r2SCAN+rVV10 gives hexamethyldisilazane adsorbed on amorphous SiO2 with 4.1 OH per nm² (1.45 nm² cell) (remark: one patch of a glass that a learned potential made; the reference surface relaxed to a lower form; the slab has a lower form) a supercell dipole moment change due to adsorption, positive when the positive end points to the vacuum of 0.18 e Å, a zero-point energy correction to the adsorption energy of 0.04 eV and an adsorption entropy ΔS$_{ads}$ at 250 °C and 1 bar, harmonic approximation of -207 J/(mol K).